Calculated properties

At the r²SCAN+rVV10 level, GaIn₂YS₆ (C2/c) shows a bulk over shear modulus of 2.31, a longitudinal sound speed of 4.00 km/s, a transverse sound speed of 2.09 km/s, a mean sound speed of 2.34 km/s, a Debye temperature of 241 K and a minimum lattice thermal conductivity of 0.54 W/(m K).

At the r²SCAN+rVV10 level, NbFeTe₂ (P2₁/c) (remark: metallic, and in good metals electrons carry most of the heat) shows a bulk over shear modulus of 2.24, a longitudinal sound speed of 2.85 km/s, a transverse sound speed of 1.51 km/s, a mean sound speed of 1.69 km/s, a Debye temperature of 175 K and a minimum lattice thermal conductivity of 0.39 W/(m K).

At the r²SCAN+rVV10 level, La₈SiBi₃Te₄ (R-3m) (remark: metallic, and in good metals electrons carry most of the heat) shows a bulk over shear modulus of 1.82, a longitudinal sound speed of 3.79 km/s, a transverse sound speed of 2.13 km/s, a mean sound speed of 2.37 km/s, a Debye temperature of 217 K and a minimum lattice thermal conductivity of 0.42 W/(m K).

At the r2SCAN level, In₅AuRh₆ (Cmmm) (remark: metallic, and in good metals electrons carry most of the heat) shows a bulk over shear modulus of 2.55, a longitudinal sound speed of 4.76 km/s, a transverse sound speed of 2.42 km/s, a mean sound speed of 2.71 km/s, a Debye temperature of 318 K and a minimum lattice thermal conductivity of 0.83 W/(m K).

According to r2SCAN, Ta4Mo3Rh (Pmmm) (remark: metallic, and in good metals electrons carry most of the heat) has a bulk over shear modulus of 2.53, a longitudinal sound speed of 5.16 km/s, a transverse sound speed of 2.62 km/s, a mean sound speed of 2.94 km/s, a Debye temperature of 344 K and a minimum lattice thermal conductivity of 0.90 W/(m K).

At the r2SCAN level, full-Heusler SnCo₂Sc (remark: metallic, and in good metals electrons carry most of the heat) shows a bulk over shear modulus of 1.45, a longitudinal sound speed of 5.59 km/s, a transverse sound speed of 3.35 km/s, a mean sound speed of 3.71 km/s, a Debye temperature of 447 K and a minimum lattice thermal conductivity of 1.1 W/(m K).

At the r2SCAN level, CsBe2H5 (P4132) shows a bulk over shear modulus of 1.33, a longitudinal sound speed of 4.33 km/s, a transverse sound speed of 2.65 km/s, a mean sound speed of 2.93 km/s, a Debye temperature of 376 K and a minimum lattice thermal conductivity of 0.99 W/(m K).

At the r²SCAN+rVV10 level, ZnBa₂S₃ (Pnma) shows a bulk over shear modulus of 1.75, a longitudinal sound speed of 4.38 km/s, a transverse sound speed of 2.49 km/s, a mean sound speed of 2.77 km/s, a Debye temperature of 277 K and a minimum lattice thermal conductivity of 0.59 W/(m K).